Calculated properties

Crystal; Symmetry; Functional; Remark; Result
ScCaTlCl6; P-31c; HSE06 hybrid DFT; -; "calculated Eg^dir 4.59 eV; calculated fundamental gap including spin–orbit effects 4.39 eV; calculated minimum direct band gap with spin-orbit coupling 4.48 eV"
Ir3ZnAl2; P4/mmm; r2SCAN meta-GGA; metallic, and in good metals electrons carry most of the heat; "bulk modulus divided by modulus of rigidity 1.87; longitudinal wave velocity 5.41 km/s; transverse speed of sound 3.02 km/s; average sound velocity 3.37 km/s; Debye temperature θD 422 K; minimum lattice contribution to the thermal conductivity 1.1 W/(m K)"
Hg2LiIO6; R-3; r2SCAN meta-GGA; -; average electron effective mass 0.31 m_0
HfTiZn; I4mm; r2SCAN meta-GGA; -; "absolute value of the nuclear quadrupole coupling constant of titanium 0.915 MHz; highest Ti NQR frequency 0.196 MHz; Zn-site Vzz -1.49 ×10²¹ V/m²; quadrupole asymmetry parameter for zinc 0.00; absolute value of the nuclear quadrupole coupling constant of zinc 4.39 MHz; highest Zn NQR frequency 1.32 MHz"
Be23Ti6; Fm-3m; r2SCAN meta-GGA; -; "shortest Be–Be distance 2.13 Å; distance between the nearest titanium and beryllium atoms 2.59 Å"
TiTaP3O12; R3c; r2SCAN meta-GGA; -; valence-band separation Ev1 − Ev2 0.03 eV
Y2HoCs3Se6; C2/m; r2SCAN+rVV10 shifted to the HSE06 gap; 4f levels left out; "direct absorption edge (α = 1 μm⁻¹) 3.37 eV; calculated blueshift of the absorption onset from the bandgap 0.76 eV; direct absorption edge (α = 10 μm⁻¹) 3.46 eV; direct absorption coefficient at 589 nm 0.00 per μm; photovoltaic efficiency limit of a 0.5 μm film from direct optical transitions 1.4 %"
Sr2VO9As2; Cc; r2SCAN+U; -; "effective electron mass m*e (∥ [101]) 1.2 m_0; electron effective mass along a direction 5° from [10−1] 39 m_0"
AlCdSbTe; R3m; GW (G0W0 from r2SCAN); -; "calculated Eg^dir 2.00 eV; Z factor at the valence band edge 0.78; quasi-particle pole strength at the conduction band bottom 0.79; calculated fundamental gap including spin–orbit effects 1.77 eV; calculated minimum direct band gap with spin-orbit coupling 1.77 eV"
SnLa2As4; P-4m2; r2SCAN+rVV10; -; mean ε2 over 800–2500 nm (interband only, no Drude term) 30
CoTaSi; Pnma; r2SCAN meta-GGA; -; "elastic modulus c44 168 GPa; elastic modulus c55 160 GPa; elastic modulus c66 186 GPa"
C16H17ClN4OS; P-1; r2SCAN+rVV10; -; "electron effective mass along a direction 12° from [110] 6.6 m_0; electron effective mass along a direction 23° from [1−10] 6.8 m_0"
ordered Rb0.5K1.5S; Pmc21; r2SCAN+rVV10; -; "distance between the nearest potassium and sulfur atoms 3.06 Å; distance between the nearest rubidium and sulfur atoms 3.33 Å"
Sn3Cu2Sr2; Cmcm; r2SCAN meta-GGA; -; "interband imaginary permittivity ε″ at 0.5 eV 27; interband imaginary permittivity ε″ at 0.75 eV 21; interband imaginary permittivity ε″ at 1 eV 14; interband imaginary permittivity ε″ at 1.25 eV 9.8; interband imaginary permittivity ε″ at 1.5 eV 14; interband imaginary permittivity ε″ at 2 eV 21"
ScRhZn2; I4/mmm; r2SCAN meta-GGA; -; ΔHf -0.61 eV per atom
C9H12N8; P-1; HSE06 hybrid DFT; -; "calculated Eg^dir 4.06 eV; calculated fundamental gap including spin–orbit effects 4.00 eV"
AlAgCs2As2; Ibam; r2SCAN+rVV10; -; cell volume per atom 28.6 Å3/atom
Al2Ga2Ag; R-3m; r2SCAN meta-GGA; -; DOS at EF 0.35 per eV per atom
InZn2SiAs4; I-42m; r2SCAN meta-GGA; -; cell volume per atom 23.2 Å3/atom
Ru4Ca3SrO12; Pm; r2SCAN meta-GGA; -; elastic modulus c46 -1.5 GPa
Ir2Sr2O7; Fd-3m; r2SCAN meta-GGA; -; iridium site moment 0.19 μ_B
Ti2HfP; Cmcm; r2SCAN meta-GGA; -; "elastic modulus c44 83.2 GPa; elastic modulus c55 101 GPa; elastic modulus c66 98.3 GPa"
Sr2Pt2GaSn3; Cm; r2SCAN meta-GGA; -; DOS at EF 0.36 per eV per atom
CeNiPN; P4/nmm; r2SCAN meta-GGA; -; net magnetic moment μ 0.00 μB/atom